DFT results

the asymmetric 35.4° grain boundary (1 -4 1)/(-11 -4 5) (Σ27) in bcc Mo was studied in LAK + Landauer transport (remark: the same calculation in r2SCAN missed its lab check; a form of nearly equal energy has another resistance), where its RA equals 0.996 fΩ m², its average probability that an electron coming from the (1 -4 1) grain is reflected equals 54.4 %, its average probability that an electron coming from the (-11 -4 5) grain is reflected equals 53.5 % and its areal Landauer conductance equals 0.5414 ×10¹⁵ S/m².

Within LAK + Boltzmann transport with a constant mean free path, antiperovskite Y3InC (crystal structure from r2SCAN) (remark: the same calculation in r2SCAN missed its lab check; its Fermi surface is small, so slight doping could change this greatly) is found to have a single-band carrier concentration at 295 K from the absolute value of the mean R_H of 0.0392 ×10²² cm⁻³ and a μ_H(295 K) per nm of mean free path of 7.20 cm²/Vs.

Within LAK on r2SCAN geometries, an O atom (bonded to 1 Ga and 2 Zn; 2.97 Å from the defect) at an O vacancy holding two H (charge 0; as two H on metals; the missing O was bonded to 2 In and 2 Zn; nearest metals In at 2.0 Å, Zn at 2.2 Å, In at 2.3 Å, Zn at 2.5 Å and Zn at 3.5 Å) in amorphous InGaZnO4 of low density (5.53 g/cm³) (remark: such values missed their lab check; a learned potential made the glass) is found to have a ¹⁷O quadrupole coupling constant (C_Q) of 3.39 MHz.

Within transition-state theory on HSE06-D3(BJ)//r2SCAN+rVV10, the reaction O-H* + Ru(tmm)(CO)3 → O-Ru(CO)3(tmm·H)* (Ru(tmm)(CO)3 = tricarbonyl(trimethylenemethane)ruthenium) at a full inhibitor layer of trimethoxy(propyl)silane (bound by Si(nPr)(OMe)3 + H* → SiC5H13O2* + CH4O; 2.8 per nm²), less one molecule per cell, on amorphous SiO2 surface bearing 4.1 OH groups per nm² (at a gas pressure of 10 Pa, in a 1.45 nm² simulation cell) (remark: not checked against measurements; an unconfirmed saddle; one patch of a glass that a learned potential made; the slab has a lower form; with estimated vibrations) is found to have an Arrhenius activation energy of the reaction from the adsorbed state at 250 °C of 1.55 eV, a log10 of the first-order rate constant for reaction of the adsorbed species, in s⁻¹, at 250 °C of -2.9, a log10 of the reverse rate constant in s⁻¹ at 250 °C of 4.0 and a log10(forward TOF / s⁻¹) at 250 °C, without the back reaction of -9.2.

1,3-dimethylimidazol-2-ylidene adsorbed on W(110), with half a layer of O in threefold hollows (2×1) (coverage 0.88 per nm², intact) was studied in vdW-DF2 (remark: not checked against measurements), where its E_slab+ads − E_slab − E_ads,free equals -1.30 eV.

Within HSE06, a tantalum interstitial in 4H-SiC (net magnetization 0 μB (q = +3), 1 μB (q = +2)) is found to have a configuration coordinate displacement ΔQ for the +3/+2 transition of 1.89 amu^½ Å and a maximum displacement of any atom between the q = +3 and q = +2 geometries of 0.12 Å.

Within HSE06, a defect pair of the vacancy and the vacancy in c-Si (net magnetization 1 μB (q = +1), 0 μB (q = 0)) (remark: may be a broken-symmetry spin state; such values missed their lab check) is found to have a spectral width of the emission at T = 0 K (e⁻ capture, initial q = +1) of 0.12 eV and an emission bandwidth at 0 K for hole capture by a center of charge 0 of 0.06 eV.

A random distribution of copper vacancies in orthorhombic Cu3Al in Pmmn (concentration 8% on the copper sublattice, 6.2 per 100 sites overall) was studied in LDA on PBEsol geometries (remark: a cell changed shape, which a film might not allow), where its Fermi-level DOS per atom equals 0.28 states/(eV atom).

CsCl-type MgTl was studied in r2SCAN, where its lattice parameter a equals 3.632 Å. Experimentally, it has a = 3.628 Å (CsCl type).

Within RPBE//rev-vdW-DF2, the reaction Ta(CH3O)N* → TaN* + CH3O* on N-terminated ε-TaN(10-11) is found to have a forward barrier E_a,fwd, referenced to the adsorbed reactant of 1.40 eV.

An O atom (bonded to 4 In; 3.39 Å from the defect) at an O vacancy holding one H (charge +1; as H on metal; the missing O was bonded to 1 In and 2 Ga; nearest metals Ga at 1.8 Å, In at 2.3 Å, Ga at 2.7 Å, In at 3.6 Å and In at 3.6 Å) in amorphous In-Ga-Zn oxide (In:Ga:Zn = 4:1:1) was studied in HSE06 on r2SCAN geometries (remark: such values missed their lab check; a learned potential made the glass), where its ¹⁷O quadrupole coupling constant (C_Q) equals -3.56 MHz.

Within ωB97M-V/SMD//B3LYP-D4, acid hydrolysis of the Ge–O bond in the GeO2 cluster model Ge(OH)3-OGe(OH)3 by aqueous H3O⁺ (extra explicit waters: 3, etchant: 1 M, mechanism: associative) (remark: this method missed its lab check; in ωB97M-V/SMD it lies below a neighboring minimum, so is no barrier from that side; probably too high, as the hydronium must stay beside the bond) is found to have a ΔG‡(TS1) vs. separated reactants (Ge–O formation, 25 °C) of 35.3 kJ/mol and a relative free energy of the second transition structure (H transfer) at 25 °C, with the sum of the isolated reactants set to zero of 42.8 kJ/mol.

Within PBEsol on r2SCAN+rVV10 geometries, Hf-alloyed CaTiO3 perovskite with 7 Hf on the Ti sublattice per 8 formula units (unstressed P-1 structure, one quasi-random configuration, a ≤ b ≤ c in pseudocubic notation) (remark: not checked against measurements) is found to have a mean Born dynamical charge of calcium in the a direction of 2.36 e, a mean Born charge of calcium in the b direction of 2.44 e, a mean Born effective charge Z*_cc of Ca of 2.46 e, a mean Born dynamical charge of hafnium in the a direction of 5.66 e, a mean Born charge of hafnium in the b direction of 5.73 e and a mean Born effective charge Z*_cc of Hf of 5.73 e.

the gas-phase dissociation Si(OMe) → Si + OCH3 was studied in ωB97M-V//ωB97X-D3(BJ) (remark: not checked against measurements), where its bond dissociation energy (BDE) at 0 K equals 4.54 eV.

A vacant As site at the Ga-core 90° Shockley partial dislocation in cubic GaAs in F-43m (Burgers vector 1/6⟨112⟩, line along ⟨110⟩, glide plane (111), core structure: glide set, with the double-period reconstruction, one defect per 16.0 Å of line) was studied in r2SCAN (remark: not checked against measurements), where its ε(+1/-1) − E_VBM in the bulk equals 0.57 eV and its ε(-1/-3) − E_VBM in the bulk equals 0.81 eV.

A C atom (bonded to H, N and C, and to Si of the surface) of intact adsorbed pyridine on NiSi(010) (clean surface, Pnma indexing, b = shortest axis) (surface coverage 0.89 nm⁻²) was studied in r2SCAN ΔSCF on r2SCAN+rVV10 geometries (remark: its lab check passed, but had no case like this; the thin slab distorts; the surface is metastable, as it has a lower form), where its C 1s binding energy (referenced to the Fermi level, calibrated to one measured line) equals 285.24 eV.

Within B3LYP-D4/C-PCM, the aqueous cleavage of the Ge-Ge bond of GeH(OH)2-GeH3 (a cluster model of germanium) by OH⁻ (3 further explicit waters, etchant at 1 mol/L, associative path) (remark: this method missed its lab check; ωB97M-V's barriers for Ge and SiGe are far above those from measured etch rates) is found to have a rise in G at 25 °C evaluated between the same two points as the ωB97M-V barrier of 82.4 kJ/mol.

Within ωB97M(2)//PBE0-D3(BJ), the gas-phase reaction NbF2 → NbF + F (remark: not checked against measurements) is found to have a BDE at 298 K of 652.5 kJ/mol.

Within PBEsol ΔSCF on r2SCAN+rVV10 geometries, a C atom (bonded to 2 H, C and S) of intact adsorbed EtSH on pristine rhodium (111) substrate (surface coverage 1.01 nm⁻²) (remark: not checked against measurements; at best metastable, as a reacted form is lower) is found to have a core-level C 1s binding-energy shift (relative to C bonded to 2 H, C and S in gaseous EtSH, after adding the adsorbate-free surface's work function) of -1.33 eV.

Within ωB97M-V/C-PCM//B3LYP-D4, the aqueous cleavage of the Si-O bond of SiF2-O in the ring SiF2O(SiH2O)3 (a cluster model of SiO2) by acid hydrolysis with H3O⁺ (3 further explicit waters, etchant at 1 mol/L, associative path) (remark: this method missed its lab check; probably too high, as the hydronium must stay beside the bond) is found to have a complexation free energy at 25 °C (reactant complex minus separated reactants) of 47.7 kJ/mol, a ΔG‡(TS1) vs. separated reactants (Si–O formation, 25 °C) of 89.8 kJ/mol, a Gibbs free energy of the first intermediate (adduct) relative to the separated reactants at 25 °C of 85.6 kJ/mol, a relative free energy of the second transition structure (H transfer) at 25 °C, with the sum of the isolated reactants set to zero of 105.5 kJ/mol, a Gibbs free energy of the second intermediate (adduct) relative to the separated reactants at 25 °C of 92.5 kJ/mol and a Gibbs free energy of TS3 (H transfer) relative to the separated reactants at 25 °C of 96.7 kJ/mol.

Within r2SCAN-D4//ωB97X-D3(BJ), the gas-phase dissociation In(O)Me → InO + CH3 (remark: not checked against measurements) is found to have a bond dissociation energy (BDE) at 0 K of 2.15 eV.

Within RPBE//rev-vdW-DF2, the Co(CO)3(NO)* + O* → Co(CO)2(NO)* + CO2* step on the (0001) surface of Co (remark: this method puts whole depositions too far uphill; a ligand is bound by another atom than usual) is found to have a surface reaction energy ΔE, each adsorbate in its own cell of -0.23 eV.

layered hexagonal (held flat) ZnO with Mg on 33.3% of the cation sites (clamped to the wurtzite phase's (0001) plane at +3% biaxial strain, one quasi-random Zn32Mg16O48 cell) was studied in PBEsol (remark: not checked against measurements), where its energy difference from the wurtzite film, E − E_film(wurtzite) equals 64.0 meV per formula unit.

InGaZnO4 (R3m) with La on 25% of the In sites (3.1×10²¹ cm⁻³) (crystal with Ga and Zn in separate layers, periodic array of neutral dopants, at the undoped r2SCAN lattice, no spin-orbit coupling) was studied in TASK on r2SCAN geometries (remark: not checked against measurements), where its doping-induced valence band edge shift (aligned at the host cores) equals -0.002 eV, its Bloch character retained by the valence band edge equals 97 %, its La-projected weight of the valence-band edge equals 0.3 %, its energy shift of the bottom of the conduction band on doping, with the cores of the host atoms lined up equals 0.320 eV, its unfolded spectral weight of the conduction band minimum equals 87 % and its La-projected weight of the conduction-band edge equals 0.8 %.